DFT results

1. bare TiN(100), reaction [C2H3O2]* + MoF6 → F* + [C2H3O2]MoF5* at a full inhibitor layer of acetic acid (bound by AcOH → C2H3O2* + ½ H2; 5.6 per nm²), less one molecule per cell,, 1.78 nm² cell, gas at 10 Pa: transition-state theory on r2SCAN+rVV10 (remark: not checked against measurements; other bonds change too; with estimated vibrations) base-10 logarithm of the reverse rate coefficient in s⁻¹ at 400 °C 11.9
2. clean (0001) facet of Ru, reaction [C2H3O2]* + MoO2Cl2 → Cl* + [C2H3O2]MoO2Cl* at a full inhibitor layer of acetic acid (bound by AcOH → C2H3O2* + ½ H2; 7.6 per nm²), less one molecule per cell,, 1.57 nm² cell, gas at 10 Pa: transition-state theory on r2SCAN+rVV10 (remark: not checked against measurements; from a constrained structure, not a true saddle; the top may be a constrained point on the way into the layer; with estimated vibrations) base-10 logarithm of the reverse rate coefficient in s⁻¹ at 400 °C 9.8
3. bare W(110), reaction MoOCl4 → MoOCl3* + Cl* at a full inhibitor layer of (dimethylamino)trimethylsilane (bound by SiMe3(NMe2) → SiC5H14N* + ½ H2; 2.0 per nm²), 1.48 nm² cell, gas at 10 Pa: transition-state theory on optB88-vdW//r2SCAN+rVV10 (remark: not checked against measurements; other bonds change too; the inhibitors move aside, over an unknown barrier; with estimated vibrations) base-10 logarithm of the reverse rate coefficient in s⁻¹ at 400 °C 8.3
4. a-SiO2 with an OH site density of 4.1 sites/nm², reaction O-H* + HfCp(NMe2)3 → O-Hf(C5H5)(NMe2)2* + HNMe2 (HfCp(NMe2)3 = (cyclopentadienyl)tris(dimethylamido)hafnium) at a full inhibitor layer of methanesulfonic acid (bound by MeSO3H + OH* → CH3SO3* + H2O; 3.4 per nm²), less one molecule per cell,, 1.45 nm² cell, gas at 10 Pa: transition-state theory on ωB97M-V//r2SCAN+rVV10 (remark: not checked against measurements; a spectator ligand has slipped on or left its metal; an unconfirmed saddle; one patch of a glass that a learned potential made; the slab has a lower form; with estimated vibrations) base-10 logarithm of the reverse rate coefficient in s⁻¹ at 250 °C 11.9
5. amorphous HfO2 with 6.7 OH per nm², reaction O-H* + Hf(NEtMe)4 → O-Hf(NEtMe)3* + HNEtMe (Hf(NEtMe)4 = tetrakis(ethylmethylamido)hafnium) at a full inhibitor layer of trimethoxy(propyl)silane (bound by Si(nPr)(OMe)3 + H* → SiC5H13O2* + CH4O; 2.5 per nm²), less one molecule per cell,, 1.19 nm² cell, gas at 10 Pa: transition-state theory on rev-vdW-DF2//r2SCAN+rVV10 (remark: not checked against measurements; one patch of a glass that a learned potential made; with estimated vibrations) base-10 logarithm of the reverse rate coefficient in s⁻¹ at 250 °C 3.2, log10 of the reactive sticking probability at 250 °C -16.4
6. amorphous Si3N4 surface with 4.3 NH2 nm⁻² and 4.3 NH nm⁻², reaction N-H* + Hf(OtBu)4 → N-Hf(OtBu)3* + tBuOH (Hf(OtBu)4 = tetrakis(tert-butoxo)hafnium) at a full inhibitor layer of butanal (bound by butanal → C4H8O*; 0.9 per nm²), 1.16 nm² cell, gas at 10 Pa: transition-state theory on r2SCAN+rVV10 (remark: not checked against measurements; an unconfirmed saddle; its edge-sharing tetrahedra may be unusually reactive; one patch of a glass that a learned potential made; the slab has a lower form; with estimated vibrations) base-10 logarithm of the reverse rate coefficient in s⁻¹ at 250 °C 8.1, log10 of the reactive sticking probability at 250 °C -3.5
7. a-Al2O3 with an OH site density of 7.2 sites/nm², reaction O-H* + SiCl4 → O-SiCl3* + HCl, 1.11 nm² cell, gas at 10 Pa: transition-state theory on ωB97M-V//r2SCAN+rVV10 (remark: r2SCAN+rVV10 missed its lab check on sticking probabilities; a higher saddle may lie on the way; one patch of a glass that a learned potential made; other bonds change too; the slab has a lower form) base-10 logarithm of the reverse rate coefficient in s⁻¹ at 250 °C 3.2, log10 of the reactive sticking probability at 250 °C 0.0
8. clean (110) facet of Mo, reaction GaMe3 → C3H8Ga* + H* (by C-H scission; GaMe3 = trimethylgallium) at a full inhibitor layer of butanethiol (bound by BuSH → C4H9S* + ½ H2; 5.9 per nm²), less one molecule per cell,, 1.54 nm² cell, gas at 10 Pa: transition-state theory on r2SCAN+rVV10 (remark: not checked against measurements; from a constrained structure, not a true saddle; other bonds change too; the top may be a constrained point on the way into the layer; with estimated vibrations) base-10 logarithm of the reverse rate coefficient in s⁻¹ at 250 °C -1.6